DFT results

Q: What does HISS+SOC give for tetragonal Na2TlPS4(100) surface [I-42m] (14.1 Å film)?
A: The calculated minimum direct band gap is 3.421 eV.

Task: estimate the HSE06+D3 result for a sheet of HfZrS2Se2 [P21/m] (2 layers).
Answer: calculated minimum direct band gap 1.499 eV

Task: estimate the N12-SX result for a (0001) slab of trigonal cesium hexachlorocerate(IV) (Cs2CeCl6) [P-3m1] (18.0 Å film).
Answer: calculated minimum direct band gap 3.990 eV

Task: estimate the HISS result for the (100) surface of HgZn4S3Se2 [Imm2] (5.9 Å film).
Answer: calculated minimum direct band gap 2.974 eV